compound, space group, method, calculated band gap [eV]
Ra₃MnTa₂O₉, P3̄m1, HSE, 3.96
Cs₆BrCl₅, C2/m, HSE, 5.93
C₁₁H₂₃FeN₂SSi₂, P1̄, HSE, 3.22
Ni₅(PO₄)₄, P1̄, HSE, 1.28